With r²SCAN with HSE06's shift, we obtain for amorphous Zn₀.₇₆Ge₀.₁₅Si₀.₀₉O₁.₂₄ (remark: a learned potential made the glass) an index of refraction at 633 nm of 1.912.